DFT results

When intermetallic Fe₅Co₂Ni in R3m is calculated with PET-OMat-S (machine-learned potential), the formation energy per atom is 0.0 eV/atom.
When MnB in Cmcm (+0.8% biaxial strain in the (010) plane) is calculated with PBEsol, the maximum distance from Mn to its first-shell neighbors is 2.163 Å and the ε⊥ (normal to the (010) plane) is -0.461 %.